Computed values

crystal; method; result
Sr₃Ti₂O₇ (001)/MgO (100) interface; r²SCAN+rVV10 with HSE06 band edges; "valence band offset (Sr₃Ti₂O₇ relative to MgO) 0.856 eV; conduction band offset (Sr₃Ti₂O₇ relative to MgO) -2.38 eV"
InₓGa₁₋ₓAs (x = 0.75)/AlAs₁₋ₓSbₓ (x = 0.5) heterojunction, coherently strained to (001)-oriented In₀.₆₂₅Al₀.₃₇₅As; HSE06+SOC; "conduction band offset (AlAs₀.₅Sb₀.₅ relative to In₀.₇₅Ga₀.₂₅As) 1.03 eV; valence band offset (In₀.₇₅Ga₀.₂₅As relative to AlAs₀.₅Sb₀.₅) 0.0836 eV; calculated energy gap of In₀.₇₅Ga₀.₂₅As 0.435 eV; calculated energy gap of AlAs₀.₅Sb₀.₅ 1.55 eV"